Computed values

[DFT-r2SCAN] FeB-type HfSi (Pnma), (001) surface, 13.0 Å film: work function = 4.09 eV
[DFT-PBE] SbNbSe4, sheet, under +3% of biaxial strain in its plane: work function = 5.44 eV
[DFT-PBEsol] WN (P63mc), (10-10) surface, 5.0 Å film: work function = 5.00 eV [expt.: WN (phase not stated): work function 5 eV (capacitor top electrode material)]
[DFT (LDA)] (001)-oriented V2Cl surface (#21), film 5.7 angstroms in thickness: work function = 4.96 eV
[DFT-PBE] Ge2SiC (P3m1), (11-20) surface, 5.4 Å film: work function = 4.96 eV
[DFT-PBE] (010)-oriented ordered Ta0.5Nb0.5WO4 surface (#65), film 10.4 angstroms in thickness: work function = 4.58 eV
[DFT-PBEsol] ZrN (P63/mmc), (10-10) surface, 11.0 Å film: work function = 4.01 eV [expt.: ZrN (Fm-3m): work function 3.9 eV]
[DFT-PBEsol] (001)-oriented Co5Ni surface (#10), film 12.0 angstroms in thickness: work function = 5.20 eV
[PW91] (11-20)-oriented CoCu surface (#187), film 7.4 angstroms in thickness: work function = 4.46 eV
[DFT-PBE] (11-20)-oriented CdCuSe2 surface (#160), film 4.0 angstroms in thickness: work function = 5.62 eV
[DFT-PBE] (010)-oriented Bi3Sb surface (#8), film 4.5 angstroms in thickness: work function = 4.26 eV
[DFT-r2SCAN] (111)-oriented ThTl3 surface (#221), film 8.2 angstroms in thickness: work function = 3.78 eV